First-principles data

According to HSE06 ΔSCF on r2SCAN+rVV10 geometries, an O atom (bonded to H and C, and to Hf of the surface; donating an H bond to O) of intact adsorbed hexafluoroacetylacetone (enol) on clean (001)-oriented monoclinic HfO$_{2}$ surface (adsorbed at a surface density of 0.95 × 10¹⁴ per cm²) (remark: its lab check passed, but had no case like this; the surface is metastable, as it has a lower form; at best metastable, as a reacted form is lower; a bond of the surface opens) has an O 1s BE (vs. E$_{vac}$ of the adsorbate-free surface, one-point calibration to experiment) of 538.50 eV and an O 1s BE shift from the substrate signal of 2.46 eV.